{"compound": "nitrided SiO2 on Si(110)", "system": "N dangling bond (backed by two Si) with O in place of the N (charge 0; 0.1 Å into the amorphous SiO2 from the interface; nearest its centre are O at 0.0 Å, Si at 1.6 Å and Si at 1.6 Å) in a stack", "method": "PBEsol on HSE06 geometries", "remark": "atoms' shifts narrowly missed their lab check; one small model of the interface", "defect-induced Si 2p core-level binding energy shift (initial-state approximation, mean of 2 atoms at 3.1 Å from the defect centre) [eV]": 0.04, "defect-induced initial-state O 1s core-level shift for one atom 3.4 Å from the defect center [eV]": -0.08, "defect-induced initial-state Si 2p core-level shift for one atom 3.4 Å from the defect center [eV]": 0.04, "defect-induced Si 2p core-level binding energy shift (initial-state approximation, mean of 2 atoms at 3.6 Å from the defect centre) [eV]": 0.02, "defect-induced initial-state O 1s core-level shift for one atom 3.7 Å from the defect center [eV]": 0.03, "defect-induced chemical shift of the silicon 2p binding energy (initial state, one atom, lower-valued of 2 environments at 3.8 Å from the defect centre) [eV]": -0.16}
{"compound": "m-phase HfO2(001) on an amorphous SiO2 layer", "system": "O vacancy (charge +2; 4.6 Å into the amorphous SiO2 from the interface; nearest its centre are Si at 1.7 Å, O at 1.9 Å and O at 2.1 Å) in a stack", "method": "PBEsol on HSE06 geometries", "remark": "atoms' shifts narrowly missed their lab check; one small model of the interface", "defect-induced initial-state Si 2p core-level shift for one atom 2.5 Å from the defect center [eV]": 3.04, "defect-induced initial-state O 1s core-level shift for one atom 2.9 Å from the defect center [eV]": 2.61, "defect-induced initial-state Si 2p core-level shift for one atom 2.9 Å from the defect center [eV]": 1.49, "defect-induced initial-state Si 2p core-level shift for one atom 3.0 Å from the defect center [eV]": 2.24, "defect-induced initial-state O 1s core-level shift for one atom 3.2 Å from the defect center [eV]": 1.19, "defect-induced initial-state Si 2p core-level shift for one atom 3.2 Å from the defect center [eV]": 1.55}